Computed values

BaSr2Ga in P4mm, tetragonal; PBEsol; V/N: 41.2 Å³ per atom
HfFe5 in F-43m, cubic, at 7.5 GPa; r2SCAN; DOS within ~0.2 eV of EF: 0.371 states/eV per atom; spin polarisation in the vicinity of the Fermi level: -31.97 %; highest spin magnetic moment among all atomic sites: 3.015 μ_B
AlRh2Ni in P4/mmm; PET-OMat-S (machine-learned potential); V/N: 13.0 Å³ per atom
Au5Ag in P-6m2, hexagonal; PBEsol; room-temperature resistivity: 3.1 μΩ cm
brookite titanium dioxide in Pbca, orthorhombic, -1.6% uniaxial strain along [001]; r2SCAN; d_max from O to its first coordination shell: 2.047 Å; average strain perpendicular to the loading direction: 0.559 %
Ti2Te in P6_3/mmc, hexagonal; r2SCAN+SOC; V/N: 20.2 Å³ per atom
Ga3AlPAs3 in R3m, rhombohedral, at 6 GPa; B3PW91; computed band gap: 2.43 eV
V3Si2 in P4/mbm, tetragonal; PET-MAD-S 1.6 (machine-learned potential); V/N: 13.0 Å³ per atom
δ-Ni2Al3; PET-OMat-S (machine-learned potential); frequency of the lowest Γ-point optical mode (negative values denote imaginary frequencies): 193.1 cm⁻¹
Rb2Mg3SiAs4 in C222, orthorhombic; r2SCAN; cell length a: 6.092 Å; unit cell dimension b: 14.64 Å; lattice parameter c: 6.088 Å; density: 3.495 g/cm3; average nearest-neighbor distance: 2.743 Å; average distance d_avg from Rb to the 20 nearest atoms: 4.064 Å
TiCoAuGa in I-4m2, tetragonal, at 4 GPa; r2SCAN; net magnetic moment μ: 0.28 μB per atom
MgCuInTeS2 in Cm, monoclinic; HISS; E_mix (ref. MgCuInTe3 and MgCuInS3, both Cm): 24.87 meV per atom
Ca2PtAuP2 in P-6m2, hexagonal; HSE06; bulk modulus B0: 86 GPa
SrMgIn2Zn2 in P-3m1, trigonal; PBEsol; V/N: 23.0 Å³ per atom
Zn2GeSiN4 in I-42m, tetragonal, -2% uniaxial strain along [001]; PBEsol; frequency of the lowest Γ-point optical mode (negative values denote imaginary frequencies): 183.4 cm⁻¹
Zn3Y2Mn in P4/mmm, tetragonal; OFR2; net magnetic moment μ: 0.53 μB per atom